DFT results

When the (Hᵢ–Y_Hf) defect complex in m-hafnium oxide (net spin 1 μB at charge -1 and 0 μB at charge -2, in a metastable form at charge -2) is calculated with DFT-r2SCAN (remark: one charge is never the lowest (negative U); the pair isn't bound at some charges; one charge would lose its carrier to a band), the offset ΔQ of the potential energy curve minima for charge states -1 and -2 is 1.82 amu^½ Å and the max. atomic displacement, -1/-2 is 0.12 Å.

When the (V_Si–Cl_C) defect complex in 4H-silicon carbide (P6₃mc) (on the hexagonal site of C and the quasi-cubic site of Si, net spin 2 μB at charge +1 and 1 μB at charge 0) is calculated with DFT-r2SCAN (remark: the spin is unsure), the offset ΔQ of the potential energy curve minima for charge states +1 and 0 is 0.76 amu^½ Å and the max. atomic displacement, +1/0 is 0.05 Å.